1. AlBAs<sub>2</sub> (space group P-4m2), neutral boron vacancy defect, 32 atoms per supercell, pure elements as reference: PBE defect formation enthalpy ΔH<sub>f</sub> 1.07 eV
2. SnGe<sub>2</sub>SiO<sub>8</sub> (space group Cmm2), neutral antisite tin on the germanium sublattice (site 1 of 2), 24 atoms per supercell, pure elements as reference: MACE-MPA-0 (machine-learned potential) defect formation enthalpy ΔH<sub>f</sub> 0.42 eV
3. SnSi<sub>4</sub>Ge<sub>5</sub> (space group Cm), neutral silicon vacancy defect (site 3 of 4), 30 atoms per supercell, pure elements as reference: SevenNet-l3i5 (machine-learned potential) defect formation enthalpy ΔH<sub>f</sub> 1.90 eV
4. WMoSe<sub>4</sub> (space group P-6m2), neutral selenium vacancy defect (next to 3 W), 24 atoms per supercell, pure elements as reference: rVV10 defect formation enthalpy ΔH<sub>f</sub> 2.92 eV